Computed values

Formula  System  Method  Remark  Si 2p3/2 core-electron binding energy shift (ΔCEBE) from Si attached to N and 3 C in an isolated Me3SiNMe2 molecule [eV]
dried a-SiO₂ with strained, exposed Si atoms and 1.4 free OH groups per nm²  Si atom (in C3H9Si; bonded to 3 C, and to O of the surface) of the adsorbed product of the step O-H* + SiMe3(NMe2) → O-SiMe3* + HNMe2, coverage 0.69 per nm²  HSE06 ΔSCF on r2SCAN+rVV10 geometries  not checked against measurements; one small patch, and a learned potential made the glass; the surface is metastable, as it has a lower form; the product may have lower forms  0.48